First-principles data

ordered CaGe0.5Si0.5 (Amm2, #38) by hybrid DFT (HSE06) → computed band gap 0.00 eV
CsRbH2S2 (Pm, #6), under biaxial strain of +1.5% in the (100) plane by LAK → computed smallest direct gap 3.427 eV
Cd3HgSb4P4 (R3m, #160) by MACE-MPA-0 (machine-learned potential) → volume 25.8 Å³ per atom
MgHfPd2 (Fm-3m), +3% biaxial strain in the (111) plane, other dimensions held by hybrid DFT (HSE06) (remark: without LO-TO splitting) → top optical phonon 249 cm⁻¹
LaYCu2Ge2 (P-3m1, #164) by hybrid DFT (HSE06) → computed band gap 0.00 eV
K3SeH (Pm-3m) by DFT (r2SCAN) → volume 27.1 Å³ per atom
yttrium orthoaluminate (P3m1, #156) by DFT-PBEsol (remark: without LO-TO splitting) → top optical phonon 734 cm⁻¹
CaAuPtGe2 (I-4m2, #119) by DFT-PBEsol → resistivity times mean free path, ρλ (along c) 12.44 10⁻¹⁶ Ω m²
CaMg3C8 (Immm, #71) by DFT-PBEsol → volume 13.7 Å³ per atom
BeZn3Te4 (I-42m, #121) by DFT (r2SCAN) → lattice constant a 6.001 Å, lattice constant c 11.98 Å, density 5.508 g/cm³, mean distance to the nearest neighbour 2.534 Å, shortest distance from Te to its first shell of neighbours 2.469 Å, longest distance from Te to its first shell of neighbours 2.655 Å
Ga4AlPSb4 (R3m) by PET-MAD-S 1.6 (machine-learned potential) → volume 27.3 Å³ per atom
SnGeS4 (I-4) by PET-OMAD-S (machine-learned potential) (remark: without LO-TO splitting) → top optical phonon 383 cm⁻¹